First-principles data

ωB97M-V/SMD//B3LYP-D4 run on second intermediate in the aqueous cleavage of the Si-Si bond of SiH2(OH)-Si(SiH3)(GeH3)2 (a cluster model of SiGe) by F⁻, 3 further explicit waters, etchant at 1 mol/L, associative path; at this point: with the bond broken and a new group on the center finished: IAO charge on the central Si atom = 1.44 e, intrinsic atomic orbital (IAO) charge of the departing silicon = -0.42 e, Wiberg bond index of the newly formed Si–F bond = 0.60
ωB97M-V/SMD//B3LYP-D4 run on third transition state in the aqueous cleavage of the Si-Si bond of Si(SiH3)2F-SiH3 (a cluster model of silicon) by OH⁻, 3 further explicit waters, etchant at 1 mol/L, associative path; at this point: H transfer finished: IAO charge on the central Si atom = 1.10 e, intrinsic atomic orbital (IAO) charge of the departing silicon = -0.06 e
ωB97M-V/SMD//B3LYP-D4 run on third transition state in the aqueous cleavage of the Si-Si bond of Si(OH)3-SiH3 (a cluster model of silicon) by F⁻, 4 further explicit waters, etchant at 1 mol/L, associative path; at this point: H transfer finished: IAO charge on the central Si atom = 1.97 e, intrinsic atomic orbital (IAO) charge of the departing silicon = -0.08 e
ωB97M-V/SMD//B3LYP-D4 run on the fourth transition state in the aqueous cleavage of the Si-Si bond of Si(OSiH3)3-SiH3 (a cluster model of silicon under its native oxide) by water, 3 further explicit waters, in pure water, associative path; at this point: 2 H transfers finished: IAO charge on the central Si atom = 1.93 e, intrinsic atomic orbital (IAO) charge of the departing silicon = -0.23 e
ωB97M-V/SMD//B3LYP-D4 run on third transition state in the aqueous cleavage of the Si-C bond of SiF3-CH(SiH3)2 (a cluster model of SiC or SiCO) by OH⁻, 3 further explicit waters, etchant at 1 mol/L, associative path; at this point: 4 H transfers finished: IAO charge on the central Si atom = 2.11 e, intrinsic atomic orbital (IAO) charge of the departing carbon = -1.31 e
ωB97M-V/SMD//B3LYP-D4 run on intermediate in the aqueous cleavage of the Si-C bond of Si(OH)3-CH2SiH3 (a cluster model of SiC or SiCO) by HF, 1 further explicit water, etchant at 1 mol/L, dissociative path; at this point: with the bond broken and nothing in its place finished: IAO charge on the central Si atom = 1.89 e, intrinsic atomic orbital (IAO) charge of the departing carbon = -0.89 e
ωB97M-V/SMD//B3LYP-D4 run on second intermediate in the aqueous cleavage of the Si-H bond of SiH(SiH3)2-H (a cluster model of silicon) by OH⁻, 4 further explicit waters, etchant at 1 mol/L, associative path; at this point: with the bond broken and a new group on the center finished: IAO charge on the central Si atom = 0.69 e, intrinsic atomic orbital (IAO) charge of the departing hydrogen = -0.49 e, Wiberg bond index of the newly formed Si–O bond = 0.77
ωB97M-V/SMD//B3LYP-D4 run on the second intermediate in the aqueous cleavage of the Si-Si bond of SiH2(OH)-SiH(SiH3)2 (a cluster model of silicon) by HF, 3 further explicit waters, etchant at 1 mol/L, associative path; at this point: with the bond broken and a new group on the center finished: IAO charge on the central Si atom = 1.44 e, intrinsic atomic orbital (IAO) charge of the departing silicon = -0.43 e, Wiberg bond index of the newly formed Si–F bond = 0.59
ωB97M-V/SMD//B3LYP-D4 run on third transition state in the aqueous cleavage of the Si-Ge bond of SiH2F-GeH3 (a cluster model of SiGe) by water, 3 further explicit waters, in pure water, associative path; at this point: 2 H transfers finished: IAO charge on the central Si atom = 1.42 e, intrinsic atomic orbital (IAO) charge of the departing germanium = -0.14 e
ωB97M-V/SMD//B3LYP-D4 run on third transition state in the aqueous cleavage of the Si-Si bond of SiH2(OH)-Si(SiH3)(GeH3)2 (a cluster model of SiGe) by HF2⁻, 3 further explicit waters, etchant at 1 mol/L, associative path; at this point: H transfer finished: IAO charge on the central Si atom = 1.43 e, intrinsic atomic orbital (IAO) charge of the departing silicon = -0.27 e
ωB97M-V/SMD//B3LYP-D4 run on third transition state in the aqueous cleavage of the Si-Si bond of SiH3-SiH3 (a cluster model of silicon) by water (helped by ethylenediamine), 3 further explicit waters, etchant at 1 mol/L, associative path; at this point: H transfer finished: IAO charge on the central Si atom = 1.02 e, intrinsic atomic orbital (IAO) charge of the departing silicon = -0.31 e
ωB97M-V/SMD//B3LYP-D4 run on second intermediate in the aqueous cleavage of the Si-C bond of Si(OH)3-CH(SiH3)2 (a cluster model of SiC or SiCO) by acid hydrolysis with H3O⁺, 3 further explicit waters, etchant at 1 mol/L, dissociative path; at this point: with the bond broken and nothing in its place finished: IAO charge on the central Si atom = 1.91 e, intrinsic atomic orbital (IAO) charge of the departing carbon = -1.09 e
ωB97M-V/SMD//B3LYP-D4 run on the second intermediate in the aqueous cleavage of the Si-Si bond of SiH(OH)-Si on an edge of a ten-atom cage cut from silicon and capped with H, as on a (100) face (a cluster model of silicon) by HF2⁻, 3 further explicit waters, etchant at 1 mol/L, associative path; at this point: with the bond broken and a new group on the center finished: IAO charge on the central Si atom = 1.29 e, intrinsic atomic orbital (IAO) charge of the departing silicon = -0.38 e, Wiberg bond index of the newly formed Si–F bond = 0.60
ωB97M-V/SMD//B3LYP-D4 run on second intermediate in the aqueous cleavage of the Si-Ge bond of Si(OSiH3)2(GeH3)-GeH3 (a cluster model of SiGe under its native oxide) by OH⁻, 3 further explicit waters, etchant at 1 mol/L, associative path; at this point: with the bond broken and a new group on the center finished: IAO charge on the central Si atom = 1.55 e, intrinsic atomic orbital (IAO) charge of the departing germanium = -0.42 e